DFT results

MnCr2Se4 [P-1], neutral missing Mn atom (v_Mn), simulation box of 28 atoms
functional: PBEsol+DMFT
maximum dynamically screened moment of a d shell in the paramagnetic state: 4.443 μB
maximum equal-time d-shell moment: 4.515 μB

Fe5Al2Si [Fmmm], Ge dopant on an Al site (Ge_Al), 1 out of 8
functional: PBEsol+DMFT
maximum dynamically screened moment of a d shell in the paramagnetic state: 2.111 μB
maximum equal-time d-shell moment: 2.458 μB

K2RuF2Cl4 [C2/m], neutral missing Ru atom (v_Ru), simulation box of 36 atoms
functional: PBEsol+DMFT
maximum dynamically screened moment of a d shell in the paramagnetic state: 2.636 μB
maximum equal-time d-shell moment: 2.901 μB

Heusler TiCo2Al
functional: PBEsol+DMFT
maximum dynamically screened moment of a d shell in the paramagnetic state: 0.355 μB
maximum equal-time d-shell moment: 1.582 μB

MnFe2Al3 [P4/mmm], (101)-oriented surface, 10.8 Å slab
functional: PBEsol+DMFT
maximum dynamically screened moment of a d shell in the paramagnetic state: 2.678 μB
maximum equal-time d-shell moment: 3.037 μB

ordered MgHf0.5Ti0.5P2 [P-1]
functional: PBEsol+DMFT
maximum dynamically screened moment of a d shell in the paramagnetic state: 0.042 μB
maximum equal-time d-shell moment: 1.501 μB
quasiparticle mass enhancement factor m*/m_b: 1.078

ZrCoBC [P4/nmm]
functional: PBEsol+DMFT
maximum dynamically screened moment of a d shell in the paramagnetic state: 0.131 μB
maximum equal-time d-shell moment: 1.413 μB
quasiparticle mass enhancement factor m*/m_b: 1.322

scheelite-type scandium vanadate, Ni dopant on a vanadium site (Ni_V), 1 out of 4
functional: PBEsol+DMFT
maximum dynamically screened moment of a d shell in the paramagnetic state: 0.688 μB
maximum equal-time d-shell moment: 1.417 μB

MoCrAs4 [Cm]
functional: PBEsol+DMFT
maximum dynamically screened moment of a d shell in the paramagnetic state: 0.637 μB
maximum equal-time d-shell moment: 2.079 μB
quasiparticle mass enhancement factor m*/m_b: 1.418

MnCo3Se4 [P-43m], Cu dopant on a Mn site (Cu_Mn), 1 out of 4
functional: PBEsol+DMFT
maximum dynamically screened moment of a d shell in the paramagnetic state: 0.618 μB
maximum equal-time d-shell moment: 2.151 μB

BaCuCrAs2 [I-4m2], neutral Cr-on-As antisite (Cr_As), simulation box of 25 atoms
functional: PBEsol+DMFT
maximum dynamically screened moment of a d shell in the paramagnetic state: 4.576 μB
maximum equal-time d-shell moment: 4.627 μB

NbGaF6 [P312], neutral missing F atom (v_F), simulation box of 24 atoms
functional: PBEsol+DMFT
maximum dynamically screened moment of a d shell in the paramagnetic state: 0.938 μB
maximum equal-time d-shell moment: 1.392 μB

Mn2Ga2Si [P-3m1], (0001)-oriented surface, 10.0 Å slab
functional: PBEsol+DMFT
maximum dynamically screened moment of a d shell in the paramagnetic state: 2.969 μB
maximum equal-time d-shell moment: 3.243 μB

Sc4Pd2CuIn [R-3m]
functional: PBEsol+DMFT
maximum dynamically screened moment of a d shell in the paramagnetic state: 0.014 μB
maximum equal-time d-shell moment: 0.764 μB

CoNiCu2 [P-6m2]
functional: PBEsol+DMFT
maximum dynamically screened moment of a d shell in the paramagnetic state: 1.045 μB
maximum equal-time d-shell moment: 1.657 μB
quasiparticle mass enhancement factor m*/m_b: 2.868

YFe2GeP [I4mm]
functional: PBEsol+DMFT
maximum dynamically screened moment of a d shell in the paramagnetic state: 0.190 μB
maximum equal-time d-shell moment: 1.694 μB